First-principles data

compound, system, functional, remark, "O 1s binding energy shift in the initial-state approximation, relative to the O mean in the pristine film [eV]", initial-state O 1s core-level binding energy shift relative to the same atom in the defect-free structure [eV]
am-InGaZnO₄, "O atom (bonded to 2 In and 1 Zn; to 2 In and 2 Zn without the defect; 3.44 Å from the defect) at interstitial H (charge -1; as H on metal; nearest metals Ga at 1.6 Å, Zn at 1.8 Å, Zn at 2.9 Å, Zn at 3.2 Å and Zn at 3.3 Å)", r2SCAN meta-GGA, "not checked against measurements; a learned potential made the glass; the structure isn't a minimum in HSE06; usually not the lowest form at this charge; without the cell's charged background, about 0.2 eV higher per unit of positive charge; with the core hole its sign may differ", -0.78, -0.27